Na3BrI2 (Immm), neutral Na vacancy (site 2 of 2), 30-atom cell
functional: LDA
remark: doubtful
net spin moment of the cell: 0.485 μB
largest spin moment on one atom: 0.084 μB

Sb₂Se₂Te (R3m, No. 160), point defect Re_Sb (next to 6 Se), 12.5% Re substitution
functional: PBEsol
net spin moment of the cell: 0.000 μB
largest spin moment on one atom: 0.000 μB

MgCd₆Se₃Te₄ (R3m, No. 160), point defect In_Cd (site 5 of 6), site fraction 1/18
functional: r²SCAN
remark: doubtful: the moment doesn't fit the electron count, so bands are partly filled on this k-mesh
net spin moment of the cell: 0.556 μB
largest spin moment on one atom: 0.128 μB

GaAl5N4P2 (Cm), Ge substituting for P (site 2 of 2), 1 in 8
functional: r2SCAN+rVV10
remark: doubtful
net spin moment of the cell: 0.333 μB
largest spin moment on one atom: 0.073 μB